* reaction Zn(C2H5)* + H* → Zn* + C2H6* on Ru(0001) precovered with 11.8 O per nm², lateral cell area: 1.02 nm²: RPBE//rev-vdW-DF2 (remark: the barrier may be too low, as DFT didn't follow the whole path; DFT didn't follow the whole path) activation barrier from the separately adsorbed reactants 1.58 eV, reverse activation barrier from the separately adsorbed products 1.45 eV
* conversion of adsorbed HCOOH and adsorbed oxygen into adsorbed HCOO and adsorbed OH on Mo(110): optB88-vdW//rev-vdW-DF2 (remark: the same calculation in rev-vdW-DF2 missed its lab check) activation barrier from the separately adsorbed reactants 0.32 eV
* reaction Rh(MeCp)* + H* → Rh* + MeCpH* on Rh(111), MeCpH: 1-methylcyclopentadiene: rev-vdW-DF2 (remark: this method missed its lab check; the saddle is only one stage's, and another may be higher; DFT didn't follow the whole path) activation barrier from the separately adsorbed reactants 1.19 eV
* conversion of adsorbed CCHCH2CCCH2CH2CHO and adsorbed oxygen into adsorbed CCHCH2CCCH2CH2CO and adsorbed OH on Ir(211): optB88-vdW//rev-vdW-DF2 (remark: the same calculation in rev-vdW-DF2 missed its lab check) activation barrier from the separately adsorbed reactants 1.78 eV
* step NH3* + I* → NH2* + HI* on the Ru/Si-terminated (110) facet of RuSi in the CsCl structure: rev-vdW-DF2 (remark: this method missed its lab check) activation barrier from the separately adsorbed reactants 1.89 eV
* the reaction TiCpN* + H* → TiN* + CpH* on N/Ti-terminated TiN(100): rev-vdW-DF2 (remark: this method missed its lab check; only an estimate, as no saddle converged) activation barrier from the separately adsorbed reactants 1.83 eV
* reaction CoCl* + H* → Co* + HCl* on Si-terminated CoSi2(111) precovered with 8.1 Cl per nm², lateral cell area: 1.12 nm²: r2SCAN+rVV10//rev-vdW-DF2 (remark: the same calculation in rev-vdW-DF2 missed its lab check on clean surfaces' barriers; the layer rearranges into a higher form than its reference, and a lower one may exist; the surface itself rearranges; only an estimate, as no saddle converged) activation barrier from the separately adsorbed reactants 1.69 eV
* reaction Co(tmeda)Cl2* + H* → Co(tmeda)Cl* + HCl* on Al/Co-terminated CoAl(110), tmeda: tetramethylethylenediamine: rev-vdW-DF2 (remark: this method missed its lab check; only an estimate, as no saddle converged) activation barrier from the separately adsorbed reactants 1.25 eV